Computed values

r²SCAN+rVV10 predicts that the reaction SiH4(g) → SiH3* + H* (dissociative adsorption; SiH3 goes to the As atom and H to the In atom) at a threefold atom at the trench's edge and the dimer atom that it bears (bare In and bare As) on bare InAs(001)-β2(2×4) (cell cross-section 2.96 nm² parallel to the surface) has a Si-As distance at the transition state (a bond that the reaction forms) of 2.64 Å, a H-In distance at the transition state (a bond that the reaction forms) of 1.93 Å, a Si-H distance at the transition state (a bond that the reaction breaks) of 1.73 Å and a lower bound on the transition state's imaginary frequency of 392 cm-1.